formula	functional	shortest bond from adsorbate C to surface Ir [Å]	shortest bond from adsorbate N to surface Ir [Å]	C-H bond length within the adsorbate [Å]	C-N bond length within the adsorbate [Å]
CH2NCH2 adsorbed on the Ir (111) facet	rev-vdW-DF2	2.14	2.09	1.10	1.41